First-principles data

According to HSE06 hybrid DFT, a Sn atom occupying a Hf lattice site paired with an In atom occupying a Hf lattice site in monoclinic HfO2 [P2_1/c, No. 14] (charge 0, spin 1/2, about C1 symmetry, nucleus: O with 3 Hf at 2.03 to 2.16 Å, 2.77 Å from the atom with the most spin) (remark: a lower, rearranged state exists) has a ¹⁷O Fermi contact term of -8.26 MHz, an anisotropic ¹⁷O hyperfine coupling constant b (A∥ = a + 2b) of -8.95 MHz, an oxygen-17 quadrupole coupling constant (QCC) of -1.23 MHz, an EFG asymmetry parameter η of 0.54, a net spin within the atom's Voronoi cell of 0.050 electrons and a s-orbital spin population in the atom's PAW sphere of 0.001 electrons.